DFT results

| crystal | symmetry | system | functional | remark | result |
|---|---|---|---|---|---|
| Ag | Fm-3m | Au on Ag's site next to a vacancy of Ag, in the lowest form on its migration path | RPBE | a rival form or path lies close; the same calculation in PBEsol missed its lab check | relaxation volume -5.3 Å³ |
| silicon carbide (SiC) | P63mc, hexagonal | zirconium occupying the silicon site at a fault with the (4,1) stacking sequence on the (0001) plane, 4H polytype, Zhdanov numbers counted towards the Si face, charge 0 | HSE06 on r²SCAN geometries (VASP) | not checked against measurements | segregation energy (on the site nearest the fault plane, negative if bound, from the bulk's cubic site) 0.226 eV; segregation energy (on the lowest site near the fault, negative if bound, from the bulk's cubic site) 0.012 eV |
| wurtzite-type Al0.67Sc0.33N(0001) capacitor with N-terminated ZrN(111) electrodes at zero bias | - | 8 cation planes thick, ordered alloy with zigzag chains of the rarer cation, rock-salt ZrN strained to fit the film, abrupt single-domain model | PBEsol on r²SCAN+rVV10 geometries | the same calculation in r2SCAN+rVV10 missed its lab check; an electrode reconstructed; includes any change in the interface's bonding | change in the electron barrier on polarization switching (pointing away from the electrode minus toward it) 0.70 eV |
| Cl-covered Si(001)-2×1 | - | reaction PH3(g) + Cl* → PH2* + HCl(g) (exchange with a surface group; the two bonds swap partners) at a surface Ge atom next to Ge, 2.36 nm² cell | HSE06-D3(BJ)//r²SCAN+rVV10 | not checked against measurements | adsorption energy before reaction (negative if bound) -0.17 eV; reaction energy (from the separated reactants to the separated products) 0.07 eV; reaction energy (from the separated reactants to the adsorbed products, before desorption) 0.33 eV |
| a-Al2O3 with a surface OH coverage of 7.2 per nm² | - | MoOF4 adsorbed on a full inhibitor layer of acetic acid (bound by AcOH + OH* → C2H3O2* + H2O; 5.4 per nm²), less one molecule per cell,, 1.11 nm² cell, gas at 10 Pa | transition-state theory on rev-vdW-DF2//r²SCAN+rVV10 | not checked against measurements; a better pose may have been missed; one patch of a glass that a learned potential made; the reference layer relaxed to a lower form; the slab has a lower form; with estimated vibrations | log10 of the equilibrium fractional coverage by the intact molecule, ignoring reactions (400 °C) -7.6 |
| amorphous InZnO_x (In/Zn = 1/3) | - | Zn atom (bonded to 4 O; 3.48 Å from the defect) at an O vacancy holding one H (charge -1; as H on metal; the missing O was bonded to 1 In and 3 Zn; nearest metals In at 1.4 Å, Zn at 1.8 Å, Zn at 2.1 Å, Zn at 2.7 Å and Zn at 3.3 Å) | LAK on r²SCAN geometries | such values missed their lab check; a learned potential made the glass; it may ionize in a larger cell; metals trap two of the electrons, and in HSE06 such forms are almost never as stable as charge +1; the sign means little, as η is near 1 | quadrupole coupling C_Q of ⁶⁷Zn -28.0 MHz |
| a-InGaZnO4 cooled at a rate of 270 × 10¹² K/s | - | O atom (bonded to 2 In and 2 Ga; 3.14 Å from the defect) at interstitial H (charge -1; as a hydroxyl; nearest metals In at 2.6 Å, In at 2.7 Å, Ga at 2.8 Å, In at 2.8 Å and In at 3.0 Å) | r2SCAN | not checked against measurements; a learned potential made the glass; metals trap two of the electrons, and in HSE06 such forms are almost never as stable as charge +1; includes a lasting rearrangement of the glass; without the cell's charged background, about 0.2 eV higher per unit of positive charge; with the core hole its sign may differ | initial-state O 1s binding-energy shift (relative to its element's mean in the defect-free film) 0.69 eV; initial-state O 1s binding-energy shift (relative to the same atom without the defect) 0.14 eV |
| WO3 | P21/c | Ru on W's site | r²SCAN with HSE06 band edges | less sure for a partly filled d or f shell; a charge may not be stable; the host's gap is unsure | transition level above valence band (+2/+1) 1.12 eV; transition level below conduction band (+2/+1) 1.98 eV; transition level above valence band (+1/0) 1.29 eV; transition level below conduction band (+1/0) 1.82 eV |